elementary step CH3CH2I* ⟶ CH2CH2I* + H* on a Ru(0001) surface precovered with 4-isopropyltoluene at 0.6 nm⁻², 1.59 nm² cell, cymene: p-cymene by optB88-vdW//rev-vdW-DF2 (remark: the same calculation in rev-vdW-DF2 missed its lab check on clean surfaces' barriers; any barrier to entering the layer is left out; the saddle is mainly another motion than the bond's breaking; a reactant or product has no intact minimum; further bonds break past the saddle) => transition-state energy referenced to the vapour-phase reactant -1.16 eV
Ir(hfac)(CO)2* → Ir(hfac)(CO)* + CO* on Ir(111) with 11.2 Al atoms nm⁻² preadsorbed, 1.61 nm² cell, hfac: hexafluoroacetylacetonate by optB88-vdW//rev-vdW-DF2 (remark: the same calculation in rev-vdW-DF2 missed its lab check on clean surfaces' barriers; the surface itself rearranges; the search may have missed a lower arrangement of the layer) => transition-state energy referenced to the vapour-phase reactant -5.09 eV
splitting of surface-bound SiCl4 into adsorbed SiCl3 and one chlorine adatom on the silicon-terminated (110) face of Mo3Si precovered with 7.4 bromine atoms per square nanometer, supercell area of 1.35 nm² by RPBE//rev-vdW-DF2 (remark: the saddle has no imaginary mode on a rigid slab; the layer rearranges into a higher form than its reference, and a lower one may exist; a lower path may have been missed) => transition-state energy referenced to the vapour-phase reactant 3.95 eV
reaction Mo(CH2CHCH2)Cp(CO)2* → MoCp(CO)2* + CH2CHCH2* on Mo(321) precovered with 1.8 (Cp) per nm², supercell area of 1.67 nm² by rev-vdW-DF2 (remark: this method missed its lab check on clean surfaces' barriers; the barrier may be far too high, as the path may not begin at the reactant's lowest pose; DFT didn't follow the whole path) => transition-state energy referenced to the vapour-phase reactant -4.30 eV
reaction HCOOH* → HCO* + OH* on Rh(211) precovered with 1.7 (MeCp) per nm², supercell area of 1.78 nm² by rev-vdW-DF2 (remark: this method missed its lab check on clean surfaces' barriers; the layer has a lower arrangement that the search missed; any barrier to entering the layer is left out) => transition-state energy referenced to the vapour-phase reactant -0.48 eV
reaction Mo((CH3)3CN)2(N(CH3)2)2* → Mo((CH3)3CN)2(CH3NCH2)(N(CH3)2)* + H* on Si-terminated tetragonal MoSi2(112) precovered with 19.4 Mo per nm², supercell area of 1.65 nm² by r2SCAN+rVV10//rev-vdW-DF2 (remark: the same calculation in rev-vdW-DF2 missed its lab check on clean surfaces' barriers; only an estimate, as no saddle converged) => transition-state energy referenced to the vapour-phase reactant -6.65 eV
cleavage of Si3H8* into SiH3SiHSiH3* and H* on CsCl-structured RuSi(110) with Ru/Si termination and 12.3 preadsorbed O per nm², supercell area of 0.97 nm² by r2SCAN+rVV10//rev-vdW-DF2 (remark: the same calculation in rev-vdW-DF2 missed its lab check on clean surfaces' barriers; the layer has a lower arrangement that the search missed; the barrier may be too high, as the path starts above the reactants' lowest state; the surface itself rearranges; counts from the reactant's rearranged layer; the top may be too high, as its layer is in a higher form than the reactant's; the search may have missed a lower arrangement of the layer; may include a further rebuilding of the surface; a lower path, on which other bonds change too, may exist; any barrier to entering the layer is left out) => transition-state energy referenced to the vapour-phase reactant 0.05 eV